At the PBEsol level, Mn3Si2Te6 in P-31c (at 6 GPa) (remark: not the ground state) shows an average volume per atom of 21.3 Å3/atom.

At the r2SCAN+rVV10 level, C8H6N2O2S4 in No. 2 (at 0.5 GPa) shows a hole conductivity effective mass (directional harmonic mean) of 0.819 m_0.

At the r2SCAN+D3(BJ) level, Ga3In5Te4Se4 in No. 156 (at 2 GPa) shows an average volume per atom of 28.8 Å3/atom.

At the LDA level, Ni2PdHfSi4 in No. 6 (under uniaxial strain of +2.4% in the [001] direction, other dimensions fixed) shows a density of electronic states g(E) within roughly 0.2 eV on either side of the Fermi level of 0.455 states/eV per atom.

According to AM05, Pd5Pt2Fe7 in No. 123 has a magnetization M of 1.64 Bohr magnetons per atom.

According to HSE06, HgFe5 in No. 65 has a density of electronic states g(E) within roughly 0.2 eV on either side of the Fermi level of 0.426 states/eV per atom, a spin polarization near the Fermi level of -44.93 % and a maximum atom-resolved spin moment of 3.163 Bohr magnetons.

According to LDA+U, GdCo2Ge2 in I4/mmm has a magnetization M of 0.00 Bohr magnetons per atom.

According to HSE06, ZnS in No. 156 has a calculated E_g^dir of 3.407 eV. Measurements on ZnS (zincblende, F-43m) find a band gap of 3.68 eV (300 K).

According to MACE-MPA-0 (machine-learned potential), HfZnO3 in No. 148 has an average volume per atom of 11.9 Å3/atom.

According to SOGGA11, SnIn2CdAs3P in No. 1 (remark: doubtful: it includes the strain energy of another functional's geometry) has a total energy with respect to the Cm configuration with 67% unlike-atom pairs of 8.670 meV/atom.

According to HSE06+D3, Kr in No. 229 (remark: doubtful) has a hole conductivity effective mass (directional harmonic mean) of 2.843 m_0.

According to PBEsol, HfTiO4 in P-421m (+1.6% biaxial strain in the (001) plane) has an average volume per atom of 11.6 Å3/atom.